Calculated properties

r²SCAN run on scandium hafnium phosphide (ScHfP2) (I41/amd, No. 141), (110) surface plane, 9.2 Å thick film finished: surface energy γ = 1.7 J/m²
PET-OMat-S (machine-learned potential) run on millerite (nickel(II) sulfide), (11-20) surface plane, 14.1 Å thick film finished: surface energy γ = 0.5 J/m²
MACE-MPA-0 (machine-learned potential) run on La2Ti2O7 (lanthanum dititanate) (C2/m, No. 12), (110) surface plane, 11.6 Å thick film finished: surface energy γ = 0.8 J/m²
TM run on RbMgSb (P4/nmm), (100) surface, 7.3 Å film (remark: doubtful: it includes the strain energy of another functional's geometry) finished: surface energy γ = 0.5 J/m²
HSE run on (010) MgY3Pd2CuAl2 surface (Amm2, No. 38), 6.2 Å thick film (remark: doubtful: it includes the strain energy of another functional's geometry) finished: surface energy γ = 1.4 J/m²
HSE run on Sc5Al3 intermetallic (I4/mmm, No. 139), (100) surface plane, 4.3 Å thick film (remark: doubtful: it includes the strain energy of another functional's geometry) finished: surface energy γ = 1.2 J/m²
r²SCAN run on Ag2Al intermetallic (C2/m, No. 12), (100) surface plane, 19.8 Å thick film finished: surface energy γ = 1.1 J/m²
vdW-DF-C09 run on AgAl intermetallic (C2/m, No. 12), (100) surface plane, 8.2 Å thick film (remark: doubtful: it includes the strain energy of another functional's geometry) finished: surface energy γ = 1.4 J/m²
r2SCAN-L run on Ti2Rh intermetallic (I4/mmm, No. 139), (001) surface plane, 4.8 Å thick film (remark: doubtful: it includes the strain energy of another functional's geometry) finished: surface energy γ = 2.7 J/m²
HSE run on strontium gold arsenide (SrAuAs) (I41md, No. 109), (110) surface plane, 6.2 Å thick film (remark: doubtful: it includes the strain energy of another functional's geometry) finished: surface energy γ = 0.6 J/m²
DFT-LDA run on IrCu (C2/m), (100) surface, 4.3 Å film (remark: doubtful: it includes the strain energy of another functional's geometry) finished: surface energy γ = 2.7 J/m²
r2SCAN+D3(BJ)-ATM run on Nb3Rh7 intermetallic (C2/m, No. 12), (100) surface plane, 20.6 Å thick film finished: surface energy γ = 2.7 J/m²